Calculated properties

Within r2SCAN meta-GGA, an O atom (bonded to 2 In and 1 Ga at 1.80 to 2.18 Å) in a-InGaO (In:Ga = 1:1) (undefected host, quenched structure no. 6) (remark: such values missed their lab check; a learned potential made the glass) is found to have a ¹⁷O quadrupolar coupling constant C_Q of 5.40 MHz and a ηQ of 0.43.